{"formula": "free-standing (001) slab of polar orthorhombic (Pca21) Hf₀.₅Zr₀.₅O₂ with 6 cation layers", "case": "polar axis ∥ c, Hf–Zr alternating planes, 1×2 cell, 2(OH⁻ on +P face + H⁺ on −P face), 1 Be on Hf and 1 V_O per 53 Å² cell, dopants at the −P surface, in its outermost cation layer", "xc": "r2SCAN+rVV10", "remark": "not checked against measurements; includes a lasting rearrangement of the host", "average effective coordination number (ECN) of beryllium atoms": 2.9, "avg. bond length (Be) [Å]": 1.538, "average Bader charge of Be [e]": 1.72, "minimum distance between Be and the oxygen vacancy [Å]": 2.24, "mean bond-vector change far from the dopant atoms [Å]": 0.01}